{"compound": "tetragonal Fe13Ir3", "space_group": "P4/mmm, #123", "method": "PBEsol", "atomic volume [A^3/atom]": 11.9}
{"compound": "orthorhombic TaWMo4CuIr", "space_group": "Pmm2, #25", "system": "biaxially strained by +3% in the (010) plane", "method": "HSE06", "atomic volume [A^3/atom]": 15.9}
{"compound": "tetragonal SrPd2GaAl", "space_group": "I-4m2, #119", "method": "HSE06", "atomic volume [A^3/atom]": 20.4}
{"compound": "monoclinic Al6AsP5", "space_group": "Cm, #8", "system": "under uniaxial strain of +1% in the [001] direction", "method": "r2SCAN", "atomic volume [A^3/atom]": 21.0}
{"compound": "Ta3Hf3GeSi2", "space_group": "P-62m", "method": "GAM", "atomic volume [A^3/atom]": 17.2}
{"compound": "BaSr3O3", "space_group": "Ima2", "method": "r2SCAN", "atomic volume [A^3/atom]": 27.8}
{"compound": "COSe", "space_group": "R3m", "system": "+3% biaxial strain in the (10-10) plane", "method": "SevenNet-l3i5+D3(BJ) (machine-learned potential)", "atomic volume [A^3/atom]": 27.6}
{"compound": "CaCu3O4", "space_group": "Cmmm", "system": "-1.5% uniaxial strain along [010]", "method": "PBEsol", "remark": "doubtful", "atomic volume [A^3/atom]": 11.8}
{"compound": "tetragonal Co5Al4Sn", "space_group": "P4/mmm, #123", "method": "LDA", "atomic volume [A^3/atom]": 11.6}
{"compound": "Cs2PbHfSe4", "space_group": "P2/m", "method": "r²SCANh", "atomic volume [A^3/atom]": 32.2}
{"compound": "monoclinic HCl3", "space_group": "P21/m, #11", "method": "PET-MAD-S 1.6+D3(BJ) (machine-learned potential)", "atomic volume [A^3/atom]": 23.2}
{"compound": "monoclinic Fe2Pd8Co", "space_group": "C2/m, #12", "method": "MACE-MPA-0 (machine-learned potential)", "atomic volume [A^3/atom]": 14.6}
{"compound": "Ag7Pb", "space_group": "Fm-3m", "method": "PBEsol", "atomic volume [A^3/atom]": 17.9}
{"compound": "PbCd3S3Se", "space_group": "R3m", "system": "at 2 GPa", "method": "PBEsol", "atomic volume [A^3/atom]": 26.8}
{"compound": "Ba2GdSbO6", "space_group": "Fm-3m", "method": "MACE-MPA-0 (machine-learned potential)", "atomic volume [A^3/atom]": 15.8}
{"compound": "KAs4N3O6", "space_group": "P6/mmm", "method": "r²SCAN+rVV10", "atomic volume [A^3/atom]": 15.6}
{"compound": "rhombohedral InGa6Sb4As3", "space_group": "R3m, #160", "method": "PET-OMat-S (machine-learned potential)", "atomic volume [A^3/atom]": 28.2}
{"compound": "trigonal Mn3STe2", "space_group": "P3m1, #156", "method": "PBEsol", "atomic volume [A^3/atom]": 26.8}
{"compound": "cubic TiRhAuSn", "space_group": "F-43m, #216", "method": "r2SCAN", "atomic volume [A^3/atom]": 17.0}
{"compound": "orthorhombic Mn3Ga5", "space_group": "Pmmm, #47", "method": "r2SCAN", "atomic volume [A^3/atom]": 14.7}
{"compound": "monoclinic PtSeS", "space_group": "Pm, #6", "system": "ordering with Pm symmetry, 46% of pairs unlike", "method": "HSE06+D3", "atomic volume [A^3/atom]": 20.5}
{"compound": "rhombohedral NaLaCu2I6", "space_group": "R-3, #148", "method": "HSE06", "atomic volume [A^3/atom]": 39.6}
{"compound": "trigonal NiAgPd2In2", "space_group": "P3m1, #156", "system": "biaxially strained by -1% in the (11-20) plane", "method": "PBEsol", "atomic volume [A^3/atom]": 15.7}
{"compound": "tetragonal Ti5Mo4Al", "space_group": "P4/mmm, #123", "method": "PET-OMAD-S (machine-learned potential)", "atomic volume [A^3/atom]": 15.5}